monoclinic hafnium dioxide (space group P2₁/c), La at the Hf position paired with Si at the Hf position, charge 0, spin 1/2, about C1 symmetry, nucleus: O with 3 Hf at 2.05 to 2.12 Å, 2.68 Å from the atom with the most spin | r²SCAN on HSE06 geometries (remark: a lower, rearranged state exists) | quadrupole coupling eQVzz/h of ¹⁷O -0.56 MHz | net spin on the atom (in its Voronoi cell) 0.023 electrons